Compound; System; Functional; Remark; Desorption energy of the etch product [eV]
GaF3(01-12) surface at a six-coordinate site; reaction Ga(hfac)3* → Ga vacancy + Ga(hfac)3(g) at a top Ga atom (originally bonded to 6 F), cell area 2.01 nm²; ωB97M-V//r2SCAN+rVV10; "not checked against measurements; a state may be metastable"; 2.57
fluorinated monoclinic ZrO2(-111), with 18.0 F per nm²; "reaction ZrH3* + F* → Zr vacancy + ZrH3F(g) at a top Zr atom (originally bonded to 6 F; already out on the surface, 6.4 Å from its lattice site), in a rebuilt form of the surface, 1.33 nm² cell"; ωB97M-V//r2SCAN+rVV10; "not checked against measurements; includes a rearrangement of the surface; the surface has many rebuilt forms, and lower ones may exist; the surface is metastable, as it has a lower form"; 3.62
fluorinated (111)-oriented slab of bixbyite Y2O3 with 3.1 × 10¹⁴ fluorine atoms per cm²; reaction YH* + 2 F* → Y vacancy + YHF2(g) at a top Y atom (originally bonded to 3 O and 3 F), cell area 1.94 nm²; rev-vdW-DF2//r2SCAN+rVV10; not checked against measurements; 7.85
adsorbate-free Sc2O3(111) (bixbyite); reaction Sc(CF3COO)3* + 3 H* (on O) → Sc vacancy holding 3 H + Sc(CF3COO)3(g) at a top Sc atom (originally bonded to 5 O), cell area 1.67 nm²; ωB97M-V//r2SCAN+rVV10; "not checked against measurements; a state may be metastable"; 6.26
α-AlF3 (11-20) surface; reaction Al(NH3)2* + 3 F* → Al vacancy + AlF3(NH3)2(g) at a top Al atom (originally bonded to 5 F), cell area 1.39 nm²; r2SCAN+rVV10; "not checked against measurements; a state may be metastable"; 5.12
FeCl2(10-14); reaction FeI2* → Fe vacancy + FeI2(g) at a top Fe atom (originally bonded to 5 Cl), 1.50 nm² cell; rev-vdW-DF2//r2SCAN+rVV10; "not checked against measurements; includes a rearrangement of the surface; its electronic state is in doubt; the vacancy's form may be peculiar to r2SCAN+rVV10"; 1.67
CrF3(01-12), fivefold site; reaction Cr(CH3)2* + F* → Cr vacancy + CrF(CH3)2(g) at a top Cr atom (originally bonded to 5 F), cell area 1.27 nm²; r2SCAN+rVV10; "not checked against measurements; a state may be metastable; includes a rearrangement of the surface"; 5.05
(101) facet of anatase TiO2, fluorinated with 10.3 F per nm²; reaction Ti(NMe2)2* + 2 F* → Ti vacancy + TiF2(NMe2)2(g) at a top Ti atom (originally bonded to 4 O and 2 F), cell area 1.16 nm²; RPBE//r2SCAN+rVV10; "not checked against measurements; a state may be metastable"; 0.14
surface-fluorinated α-Al2O3(0001), 10.2 F nm⁻²; reaction Al(dmae)3* → Al vacancy + Al(dmae)3(g) (dmae = 2-dimethylaminoethoxide) at a top Al atom (originally bonded to 3 F and 3 O), 1.37 nm² supercell with the surface rebuilt; RPBE//r2SCAN+rVV10; "not checked against measurements; the surface has many rebuilt forms, and lower ones may exist"; 2.27
β-ZrF4(100) decorated with a single ZrF4 unit; reaction Zr(OiPr)3* + F* → ZrF(OiPr)3(g) at the added Zr atom (originally bonded to 6 F), cell area 1.54 nm²; r2SCAN+rVV10; not checked against measurements; 2.85
SrF2(111) slab; reaction Sr(OCH3)2* → Sr vacancy + Sr(OCH3)2(g) at a top Sr atom (originally bonded to 7 F), cell area 1.29 nm²; HSE06-D3(BJ)//r2SCAN+rVV10; not checked against measurements; 6.42
CuCl(110); reaction Cu(tfac)* → Cu vacancy + Cu(tfac)(g) (tfac = trifluoroacetylacetonate) at a top Cu atom (originally bonded to 3 Cl), 1.60 nm² cell; rev-vdW-DF2//r2SCAN+rVV10; "not checked against measurements; the whole slab distorted, so it may not be the real surface"; 1.96
fluorinated rutile SnO2 (110) facet with 9.3 × 10¹⁴ F atoms/cm²; reaction SnBr* + 3 F* → Sn vacancy + SnF3Br(g) at a top Sn atom (originally bonded to 5 O and 1 F), cell area 1.29 nm²; HSE06-D3(BJ)//r2SCAN+rVV10; "not checked against measurements; sensitive to the slab's thickness"; 5.60
(-111) surface of β-ZrF4; reaction Zr(Me2amd)3* + F* → Zr vacancy + ZrF(Me2amd)3(g) (Me2amd = N,N'-dimethylacetamidinate) at a top Zr atom (originally bonded to 6 F), cell area 1.80 nm²; HSE06-D3(BJ)//r2SCAN+rVV10; not checked against measurements; 3.02
α-PdCl2 (110) surface; reaction Pd(DME)* + 2 Cl* → Pd vacancy + PdCl2(DME)(g) (DME = 1,2-dimethoxyethane) at a top Pd atom (originally bonded to 4 Cl), cell area 1.55 nm²; rev-vdW-DF2//r2SCAN+rVV10; "not checked against measurements; a state may be metastable"; 2.62
LaCl3(10-10) slab; reaction La(dmae)3* → La vacancy + La(dmae)3(g) (dmae = 2-dimethylaminoethoxide) at a top La atom (originally bonded to 8 Cl), cell area 1.96 nm²; r2SCAN+rVV10; not checked against measurements; 5.13
MgF2(110) slab; reaction Mg(PEt3)* + 2 F* → Mg vacancy + MgF2(PEt3)(g) at a top Mg atom (originally bonded to 5 F), cell area 1.58 nm²; RPBE//r2SCAN+rVV10; not checked against measurements; 3.52
clean MgO(100) surface; reaction MgCl2(N2H4)* + 2 H* (on O) → Mg vacancy holding 2 H + MgCl2(N2H4)(g) at a top Mg atom (originally bonded to 5 O), cell area 1.41 nm²; ωB97M-V//r2SCAN+rVV10; "not checked against measurements; a state may be metastable"; 3.14
clean CoO(100) surface; reaction Co(CF3COO)2* + 2 H* (on O) → Co vacancy holding 2 H + Co(CF3COO)2(g) at a top Co atom (originally bonded to 5 O), cell area 1.42 nm²; rev-vdW-DF2//r2SCAN+rVV10; "not checked against measurements; a structure isn't fully relaxed; includes a rearrangement of the surface; its electronic state is in doubt"; 3.44
CoCl2(10-14) slab with one more CoCl2 unit; reaction Co(Me2amd)* + Cl* → CoCl(Me2amd)(g) (Me2amd = N,N'-dimethylacetamidinate) at the added Co atom (originally bonded to 4 Cl), cell area 1.49 nm²; r2SCAN+rVV10; "not checked against measurements; another spin state is close in energy"; 2.00
CuCl2(001) slab; reaction Cu(PEt3)* + 2 Cl* → Cu vacancy + CuCl2(PEt3)(g) at a top Cu atom (originally bonded to 4 Cl), cell area 1.67 nm²; rev-vdW-DF2//r2SCAN+rVV10; "not checked against measurements; a lower magnetic state may exist; a state may be metastable; its electronic state is in doubt"; 2.48
SnF4(001) slab; reaction SnI4* → Sn vacancy + SnI4(g) at a top Sn atom (originally bonded to 6 F), cell area 1.65 nm²; HSE06-D3(BJ)//r2SCAN+rVV10; "not checked against measurements; a state may be metastable"; 1.87
MnCl2(10-14); reaction Mn(OiPr)* + Cl* → Mn vacancy + MnCl(OiPr)(g) at a top Mn atom (originally bonded to 5 Cl), 1.58 nm² cell; HSE06-D3(BJ)//r2SCAN+rVV10; not checked against measurements; 3.30
ScF3(100) surface at a six-coordinate site; reaction Sc(Me2amd)* + 2 F* → Sc vacancy + ScF2(Me2amd)(g) (Me2amd = N,N'-dimethylacetamidinate) at a top Sc atom (originally bonded to 6 F), cell area 1.62 nm²; ωB97M-V//r2SCAN+rVV10; "not checked against measurements; includes a rearrangement of the surface; the vacancy's form may be peculiar to r2SCAN+rVV10"; 4.73
FeF3(01-12) at its fivefold site; reaction Fe(acac)* + 2 F* → Fe vacancy + FeF2(acac)(g) at a top Fe atom (originally bonded to 5 F), 1.33 nm² cell; rev-vdW-DF2//r2SCAN+rVV10; not checked against measurements; 3.87
Ni(111) carrying one adatom; reaction NiCl2(N2H4)* → NiCl2(N2H4)(g) at the added Ni atom (originally bonded to 3 Ni), cell area 1.30 nm²; RPBE//r2SCAN+rVV10; "not checked against measurements; a state may be metastable"; 1.49
YF3(010) slab with one more YF3 unit; reaction Y(CH3)2* + F* → YF(CH3)2(g) at the added Y atom (originally bonded to 6 F), cell area 1.66 nm²; r2SCAN+rVV10; not checked against measurements; 3.13
a-HfOF2; reaction Hf(CO)* + 4 F* → Hf vacancy + HfF4(CO)(g) at a top Hf atom (originally bonded to 6 F), cell area 1.39 nm²; ωB97M-V//r2SCAN+rVV10; "not checked against measurements; a state may be metastable; one site of one small amorphous model"; 3.21
Fe(110) carrying one adatom; reaction Fe(hfac)* → Fe(hfac)(g) at the added Fe atom (originally bonded to 4 Fe), cell area 1.44 nm²; r2SCAN+rVV10; "not checked against measurements; another spin state is close in energy"; 5.22
LaF3(0001) slab; reaction La(tfac)2* + F* → La vacancy + LaF(tfac)2(g) (tfac = trifluoroacetylacetonate) at a top La atom (originally bonded to 9 F), cell area 1.33 nm²; rev-vdW-DF2//r2SCAN+rVV10; "not checked against measurements; a state may be metastable"; 4.69